Simulation summary

ZnO (space group F-43m), (110) surface, 8.0 Å film
functional: r²SCAN
ionisation energy: 6.07 eV
experiment: ZnO (P63mc): ionisation energy 8 eV (approximate)

SnBiSbS4 (space group R3m), free-standing 2D crystal, 2L
functional: DFT-LDA
remark: doubtful
ionisation energy: 5.87 eV

(11-20)-oriented Sn2SiGe3 surface (space group P3m1), 6.3 Å layer with hydrogen surface passivation
functional: rev-vdW-DF2
ionisation energy: 4.83 eV

(010)-oriented In4AlGaAs6 surface (space group Cm), film thickness 6.3 Å
functional: GGA-PBE
ionisation energy: 4.81 eV